First-principles data

Formula & Symmetry & Functional & Result \\
\hline
MgGe2Bi2 & Pm & r2SCAN+rVV10 & cell volume per atom 28 A^3/atom \\
rhombohedral VTiO$_{3}$ & R3c & HSE06 & calculated smallest direct band-gap energy E$_{g}$,dir 1.84 eV; mass density 4.74 g/cm³; energy relative to competing phases 21 meV per atom \\